| Crystal | Symmetry | Functional | Formation enthalpy [eV per atom] |
|---|---|---|---|
| AuAgTi | I4mm | PET-OMat-S (machine-learned potential) | -0.24 |
| SnZrAl₆ | Amm2 | GAM | -0.07 |
| LaPtNiGa | R3m | GGA-PBEsol | -0.74 |
| Ti₆Ge₂Si | P6̄2m | GGA-PBEsol | -0.72 |